Simulation summary

- gaseous V(OH)3⁺, doublet, cation of: trihydroxovanadium: ωB97X-D3(BJ) V–O distance (center to ligand) 1.687 Å, θ(O–V–O) 120 degrees